Computed values

Crystal	Symmetry	Theory	S-wave velocity of the polycrystalline material [km s⁻¹]	Debye temperature from elastic constants [K]
Mg8LaPr3	P-4m2	PET-OMat-S (machine-learned potential)	1.963	216.4
AlIn₃N₄ (aluminum indium nitride)	P4̄3m	DFT (PBEsol)	3.200	441.9
AlB₃As₄	P4̄3m	PET-OMat-S (machine-learned potential)	4.056	525.5
SnGe₂S₅O	P1	MACE-MPA-0+D3(BJ) (machine-learned potential)	2.023	236.8
MgZnCd₂O₄ (magnesium zinc cadmium oxide)	Amm2	MACE-MPA-0 (machine-learned potential)	2.162	293.1
La9Pd5Pt	P1	SevenNet-l3i5 (machine-learned potential)	0.750	83.47
Sn₃GeF₈	C2	PET-MAD-S 1.6 (machine-learned potential)	1.198	153.5
Cu3Zn2Pd	P-3m1	DFT (PBEsol)	1.869	270.5
Ga₁₀AlSbP₁₂	P1	GFN1-xTB (tight binding)	2.553	300.9
MgCdZnO3	C2/m	MACE-MPA-0 (machine-learned potential)	2.918	435.4
Ag3Pd	Pm-3m	DFT (PBE)	1.800	233.5
YAlSc₈N₁₀ (yttrium aluminum scandium nitride)	Cmmm	PET-OMat-S (machine-learned potential)	5.744	832.7